DFT results

r2SCAN predicts that an isolated 0.64 nm thick (110) slab of AlNb3 (Pm-3n) (7 atomic layers, both faces Nb-terminated and cut 0.92 Å above the next Al layer) has a relaxed interlayer spacing (layers 1 and 2 from the top) of 0.829 Å, a relaxed interlayer spacing (layers 2 and 3 from the top) of 0.890 Å and a relaxed interlayer spacing (layers 3 and 4 from the top) of 0.892 Å.